First-principles data

crystal & symmetry & system & method & remark & result \\
\hline
Ti2In2N & R-3m, rhombohedral & - & r²SCAN & - & electronic density of states near the Fermi level (within about 0.4 eV) 0.507 states/eV per atom \\
AgAuCu2Co2Sn2 & Pmmm, orthorhombic & 2 + 2 superlattice & HISS & doubtful: the cell isn't fully relaxed & electronic density of states near the Fermi level (within about 0.4 eV) 0.221 states/eV per atom; spin polarization ratio near the Fermi energy -9.11 %; largest local spin magnetic moment μ_spin 2.049 μ_B \\
WC-type MoN & - & - & r²SCAN & - & electronic density of states near the Fermi level (within about 0.4 eV) 0.548 states/eV per atom \\
ordered Hf0.5Zr0.5Si0.5Ge0.5Se4 & I-4, tetragonal & 1 + 1 superlattice & GGA-PBEsol & - & electronic density of states near the Fermi level (within about 0.4 eV) 0.257 states/eV per atom \\
Hf2RuRh & P4/mmm, tetragonal & 3 + 3 superlattice & GGA-PBEsol & doubtful: the cells may differ in a second way, such as a distortion that only some of them made, so their differences needn't come from the stated change & electronic density of states near the Fermi level (within about 0.4 eV) 0.613 states/eV per atom \\
KEuO2 & R-3m, rhombohedral & - & PBEsol+SOC & - & electronic density of states near the Fermi level (within about 0.4 eV) 0.989 states/eV per atom; largest local spin magnetic moment μ_spin 5.996 μ_B; magnitude of the largest atomic orbital magnetic moment 1.116 μ_B \\
LaYIr2AlGa2 & Cm & 2 + 2 superlattice & GGA-PBEsol & - & electronic density of states near the Fermi level (within about 0.4 eV) 0.514 states/eV per atom \\
PuSn2 & P6/mmm, hexagonal & - & r2SCAN-L & - & electronic density of states near the Fermi level (within about 0.4 eV) 1.573 states/eV per atom; spin polarization ratio near the Fermi energy 59.48 %; largest local spin magnetic moment μ_spin 5.524 μ_B \\
Zr8MnNi & C2/m, monoclinic & 1 + 1 superlattice & BEEF-vdW & - & electronic density of states near the Fermi level (within about 0.4 eV) 1.256 states/eV per atom \\
InAg3Sb & Pmmn, orthorhombic & - & TM & - & electronic density of states near the Fermi level (within about 0.4 eV) 0.322 states/eV per atom \\
ordered Hf0.25Zr0.25Ti0.5Te2 & P2/m, monoclinic & 1 + 1 superlattice & HSE06+D3(BJ) & - & electronic density of states near the Fermi level (within about 0.4 eV) 0.249 states/eV per atom \\
Pt3Cu2 & R-3m, rhombohedral & - & r²SCAN & - & electronic density of states near the Fermi level (within about 0.4 eV) 0.764 states/eV per atom \\
ZrSnS2Te2 & Cm, monoclinic & - & vdW-DF2 & - & electronic density of states near the Fermi level (within about 0.4 eV) 0.316 states/eV per atom \\
Co2Ni2SnSi & Pmc21 & 1 + 1 superlattice & MS1 & doubtful: the average over energy may be far from the value at the Fermi level itself, and can even change the other way & electronic density of states near the Fermi level (within about 0.4 eV) 0.375 states/eV per atom \\
Zr2MnZn & P4/mmm, tetragonal & - & DFT-LDA & - & electronic density of states near the Fermi level (within about 0.4 eV) 0.808 states/eV per atom \\
ordered Mo0.5W0.5 & P4/nmm, tetragonal & 4 + 4 superlattice & GGA-PBEsol & - & electronic density of states near the Fermi level (within about 0.4 eV) 0.585 states/eV per atom; Poisson's ratio from the Hill-averaged bulk and shear moduli 0.305; longitudinal wave velocity of the polycrystalline aggregate 5.678 km s⁻¹; S-wave velocity of the polycrystalline material 3.006 km s⁻¹; Debye temperature from elastic wave velocities 401.2 K \\